Calculated properties

gaseous LaH(NEtMe)2⁺, doublet, cation of: bis(ethylmethylamido)hydridolanthanum by ωB97X-D3(BJ) -> center-to-ligand La-H separation 2.101 Å, shortest distance from the central lanthanum atom to a ligand nitrogen atom 2.195 Å, longest La–N distance from the central atom to a ligand 2.547 Å, smallest H–La–N valence angle 85 °, ∠(H–La–N)_max 114 °, θ_N-La-N 92 °